First-principles data

Task: estimate the DFT-r2SCAN result for Ta5VSn6 (C2/m).
Answer: mean V–neighbor distance (10 nearest neighbors) 2.851 angstrom and mean Ta–neighbor distance (10 nearest neighbors) 2.882 angstrom